First-principles data

Task: estimate the r2SCAN+rVV10 result for an IrAs3(110)/LaYO3(100) junction.
Answer: W_sep 1.24 J/m², d_min (film–substrate) 1.92 Å and interface dipole potential 0.72 eV

Q: What does r2SCAN+rVV10 give for a BaZrN2(001)/PdSe2(001) junction?
A: The W_sep is 0.65 J/m², the d_min (film–substrate) is 3.31 Å and the interface dipole potential is -2.35 eV.

Q: What does r2SCAN+rVV10 give for a SnS(100)/Sb2AsS2(20-1) junction?
A: The W_sep is 0.45 J/m², the d_min (film–substrate) is 3.42 Å and the interface dipole potential is -0.01 eV.

Q: What does r2SCAN+rVV10 give for a HfN(100)/TbTe(100) junction?
A: The W_sep is 0.97 J/m², the d_min (film–substrate) is 2.68 Å and the contact potential difference Φ(HfN) − Φ(TbTe) is -1.12 eV.

Q: What does r2SCAN+rVV10 give for a TiAl3(001)/ZnTe(100) junction (remark: this method failed a lab check: work of separation)?
A: The W_sep is 1.68 J/m².

Q: What does r2SCAN+rVV10 give for a BAs(110)/PbO(100) junction?
A: The W_sep is 0.27 J/m², the d_min (film–substrate) is 3.48 Å and the interface dipole potential is 0.22 eV.

Q: What does r2SCAN+rVV10 give for Cmce CoGe2(201) on Immm Na2PtO2(001) (remark: this method failed a lab check: work of separation)?
A: The W_sep is 0.64 J/m².

Q: What does r2SCAN+rVV10 give for a SmRh(110)/RbDyO2(10-14) junction (remark: this method failed a lab check: work of separation)?
A: The W_sep is 1.19 J/m².